DFT results

With DD-r2SCAN, we obtain for the vacancy-tungsten pair (Vac_O–W_Hf) in m-HfO2 (on the O site with 4 Hf neighbours at a mean 2.20 Å, net spin 1 μB at charge +1 and 2 μB at charge 0) (remark: the host also self-traps holes; such values missed their lab check) a vertical emission energy if radiative (hole capture at charge 0) of 3.21 eV and a vertical photoionization energy (hole release from charge +1) of 4.97 eV.
With HSE06-D3(BJ)//r2SCAN+rVV10 with a ωB97M-V cluster correction, we obtain for the reaction O-Al(iBu)2* + H2O → O-Al(iBu)(OH)* + isobutane (co-reactant's ligand exchange; following O-H* + Al(iBu)3 → O-Al(iBu)2* + isobutane; the grafted Al is bonded to one O and one OH of the surface) on α-cristobalite SiO2(101) with a single-silanol surface concentration of 4.9 × 10¹⁴ cm⁻² (1.63 nm² cell) (remark: not checked against measurements) a reaction energy (from the separated reactants to the separated products) of -1.00 eV, a reaction energy (from the separated reactants to the adsorbed products, before desorption) of -1.38 eV and a desorption energy of the gaseous product of 0.39 eV.